Computed values

| crystal | space group | system | method | remark | result |
|---|---|---|---|---|---|
| Cd5Zn3Se8 | P3m1 | neutral Se vacancy (site 3 of 8), 48-atom cell | DFT-HSE06 | - | computed widest gap near the Fermi level 1.398 eV; computed gap between filled and empty levels 1.398 eV |
| In2GaAl2As5 | Imm2 | (010) surface, 8.3 Å film | DFT (LDA) | doubtful: it includes the strain energy of another functional's geometry | surface energy 0.78 J/m² |
| CaIrP | I41md | - | r2SCAN-L | - | density of states within about 0.2 eV of the Fermi level 0.417 states/eV per atom |
| Ti4Mn3Fe | P4/mmm | - | DFT-r2SCAN | doubtful | density of states within about 0.4 eV of the Fermi level 0.836 states/eV per atom; spin polarisation near the Fermi level -61.41 %; largest spin moment on one atom 2.245 μB |
| tetragonal TaCu5 | No. 123 | (110) face, 7.7 Å thick | DFT-r2SCAN | - | work function 4.53 eV |
| rhombohedral CaScSe2 | No. 166 | (10-10) face, 6.8 Å thick | DFT-HSE06 | - | density of states within about 0.2 eV of the Fermi level 0.431 states/eV per atom |
| tetragonal Ti2TaSn | No. 131 | Hf_Ti, 1 out of 16 | DFT-r2SCAN | - | density of states within about 0.4 eV of the Fermi level 1.304 states/eV per atom |
| hexagonal ordered Hf0.5Ti0.5N | No. 194 | - | DFT-HSE06 | - | computed band gap 0.00 eV |
| orthorhombic Rh3GeBi2 | No. 36 | (100) face, 11.6 Å thick | DFT-HSE06 | - | density of states within about 0.2 eV of the Fermi level 0.498 states/eV per atom |
| tetragonal CuSn3O4 | No. 107 | - | MACE-MPA-0 (machine-learned potential) | doubtful: it includes the strain energy of another functional's geometry | energy of formation -1.18 eV per atom |
| Cs3RbTeSSe4 | Cm | - | MS0 | - | energy of formation -0.94 eV per atom |
| Pb5SnSSe5 | P1 | - | DFT-PBEsol | - | computed gap between filled and empty levels 0.045 eV |